DFT results

compound; symmetry; case; method; remark; result
gaseous W(CO)5(NMe3); -; name: pentacarbonyl(trimethylamine)tungsten; ωB97M-V//ωB97X-D3(BJ); -; "W 5d contribution to the orbital from which the electron is removed in vertical ionisation 62 %; O 2p contribution to the orbital from which the electron is removed in vertical ionisation 20 %; C 2p contribution to the orbital from which the electron is removed in vertical ionisation 14 %; √⟨r²⟩ of the orbital emptied upon vertical ionization 1.9 Å"
WSi2; I4/mmm; C11b structure, in tension along [111], other stresses relaxed; r2SCAN meta-GGA; -; "ε_trans (⊥ load, ⊥ [1-10]) at ε_axial = +1% -0.2 %; ε_trans (⊥ load, ⊥ [1-10]) at ε_axial = +2.5% -0.4 %; ε_trans (⊥ load, ⊥ [1-10]) at ε_axial = +5% -0.6 %; ε_trans (⊥ load, ⊥ [1-10]) at ε_axial = +7.5% -0.8 %; ε_trans (⊥ load, ⊥ [1-10]) at ε_axial = +10% -1.1 %"
HCOOH adsorbed on bare GaN(10-10); -; coverage 1.01 per nm², intact; rev-vdW-DF2//r²SCAN+rVV10; "not checked against measurements; at best metastable, as a reacted form is lower in r2SCAN+rVV10"; E_slab+ads − E_slab − E_ads,free -1.52 eV
alpha-Al2O3; R-3c; Mg on Al's site next to Zr on Al's site, charge +1, spin 1/2, about C1 symmetry, nucleus: Zr with 6 O at 1.98 to 2.18 Å, part of the defect, 4.33 Å from the atom with the most spin; HSE06 hybrid DFT; "the isotropic part is numerically unsure by about 3 MHz; the isotropic part lacks core polarization"; "zirconium-91 principal hyperfine coupling (smallest in magnitude) -0.19 MHz; intermediate-magnitude principal value of the ⁹¹Zr hyperfine tensor -0.24 MHz; ⁹¹Zr principal hyperfine coupling constant of largest magnitude -1.19 MHz"